Simulation summary

RbAlS2 in Immm / r2SCAN / mean electron mass 0.35 electron masses
La2CCl2 in P-3m1 / HSE06+D3(BJ) / mean electron mass 0.53 electron masses
BeHg3S4 in P-43m, (001)-plane biaxial strain: +2.4% / r2SCAN / mean electron mass 0.11 electron masses
As2S3 in Pnma, lattice fixed to that of As2Se3 / r²SCAN+D3(BJ) / mean electron mass 0.37 electron masses